Calculated properties

La22.3Si17.5O44N16.3 glass was studied in HSE (remark: a learned potential made the glass), where its calculated gap with tail states equals 3.950 eV.

Sr20.5Si18.4Y3.8O45.8N11.5 glass was studied in HSE (remark: a learned potential made the glass), where its calculated gap with tail states equals 3.947 eV.

Al19.7Si19.7O44.3N16.4 glass was studied in HSE (remark: a learned potential made the glass), where its calculated gap with tail states equals 4.588 eV.

Within r²SCAN, Si-Y-O glass (cation ratio Si:Y = 81:19) (remark: a learned potential made the glass) is found to have a calculated gap with tail states of 4.835 eV.

Within r²SCAN, Si23.5Mg19.3O38.9N18.3 glass (remark: a learned potential made the glass) is found to have a calculated gap with tail states of 3.390 eV.

Sr21.9Si21O43.4N13.7 glass was studied in HSE (remark: a learned potential made the glass), where its calculated gap with tail states equals 3.933 eV.

HfSiO4 glass was studied in HSE (remark: a learned potential made the glass), where its calculated gap with tail states equals 5.94 eV.

Within HSE, Si32.6Y2.1O59.5N5.9 glass (remark: a learned potential made the glass) is found to have a calculated gap with tail states of 5.668 eV.

silicon yttrium titanium oxide glass (Si0.58Y0.37Ti0.05O1.815) was studied in HSE (remark: a learned potential made the glass), where its calculated gap with tail states equals 4.964 eV.

Si30Al8.9O36.7N24.4 glass was studied in HSE (remark: a learned potential made the glass), where its calculated gap with tail states equals 4.570 eV.

Within HSE, non-crystalline SiYOxNy (Si:Y = 63:37, O:N = 84:16) (remark: a learned potential made the glass) is found to have a calculated gap with tail states of 4.850 eV.

Within HSE, amorphous Si76Sr15Ti9 oxynitride with 7% N (remark: a learned potential made the glass) is found to have a calculated gap with tail states of 3.650 eV.

amorphous Si88Sr12 oxide was studied in HSE (remark: a learned potential made the glass), where its calculated gap with tail states equals 5.815 eV.

Within HSE, Si30.7Ta5.9O38N25.4 glass (remark: a learned potential made the glass) is found to have a calculated gap with tail states of 3.184 eV.

Within HSE, Si33.2Ta3.7O37.8N25.2 glass (remark: a learned potential made the glass) is found to have a calculated gap with tail states of 3.349 eV.

Within HSE, Mg24.7Si16.6Ti3.6O35.3N19.8 glass (remark: a learned potential made the glass) is found to have a calculated gap with tail states of 3.674 eV.

Within HSE, amorphous Si82Al11Ti7 oxide (remark: a learned potential made the glass) is found to have a calculated gap with tail states of 4.641 eV.

Within HSE, strontium silicon aluminum oxide glass (Sr0.39Si0.32Al0.29O1.465) (remark: a learned potential made the glass) is found to have a calculated gap with tail states of 5.211 eV.

Within HSE, aluminum silicon oxide glass (Al0.71Si0.29O1.645) (remark: a learned potential made the glass) is found to have a calculated gap with tail states of 5.385 eV.

amorphous Si81La19 oxynitride with 16% N was studied in HSE (remark: a learned potential made the glass), where its calculated gap with tail states equals 4.694 eV.

Si4N2O5 glass was studied in r²SCAN (remark: a learned potential made the glass), where its calculated gap with tail states equals 4.48 eV.

Within r²SCAN, amorphous Si64Al36 oxide (remark: a learned potential made the glass) is found to have a calculated gap with tail states of 4.740 eV.

silicon strontium aluminum titanium oxide glass (Si0.37Sr0.35Al0.19Ti0.09O1.555) was studied in r²SCAN (remark: a learned potential made the glass), where its calculated gap with tail states equals 3.812 eV.

amorphous Si59Y29Sc12 oxide was studied in HSE (remark: a learned potential made the glass), where its calculated gap with tail states equals 5.762 eV.

Within HSE, Si22La10.6Al6.7O42.5N18.2 glass (remark: a learned potential made the glass) is found to have a calculated gap with tail states of 4.663 eV.

Si-Y-O glass (cation ratio Si:Y = 85:15) was studied in HSE (remark: a learned potential made the glass), where its calculated gap with tail states equals 6.151 eV.

Within r²SCAN, Si32La4.4O49.6N14 glass (remark: a learned potential made the glass) is found to have a calculated gap with tail states of 3.531 eV.

silicon aluminum yttrium oxide glass (Si0.74Al0.18Y0.08O1.87) was studied in HSE (remark: a learned potential made the glass), where its calculated gap with tail states equals 5.983 eV.

Within HSE, amorphous Si91Sc9 oxide (remark: a learned potential made the glass) is found to have a calculated gap with tail states of 6.225 eV.

Within r²SCAN, amorphous Si75Ta16La9 oxide (remark: a learned potential made the glass) is found to have a calculated gap with tail states of 4.263 eV.

Within HSE, amorphous Si59La41 oxynitride with 23% N (remark: a learned potential made the glass) is found to have a calculated gap with tail states of 4.594 eV.

amorphous Si93Al7 oxynitride with 6% N was studied in HSE (remark: a learned potential made the glass), where its calculated gap with tail states equals 5.649 eV.